First-principles data

crystal  space group  case  method  result
La₃Ni₂Ga₃  Cmcm, orthorhombic  -  r²SCAN  crystallographic density Dx 6.97 g cm⁻³; ΔE vs. competing phases 63 meV atom⁻¹; cohesive energy (E_coh) 4.27 eV per atom; N(EF) 0.74 per eV per atom
Zr5CuSb3  P63/mcm  (11-20) surface  r²SCAN  vacuum work function 4.01 eV
Cu2Al  P63/mmc  (10-11) surface  r²SCAN  surface formation energy 1.50 J/m^2
MgSn(BO₃)₂  R3̄, rhombohedral  -  r²SCAN with independent particles and HSE06's gap  Abbe number Vd 64.6; polarization anisotropy of the absorption onset 0.74 eV; IPA optical dielectric constant 3.02; photovoltaic efficiency limit for an absorber thickness of 500 nm 0.0 %; absorption coefficient at 589 nm 0.00 per μm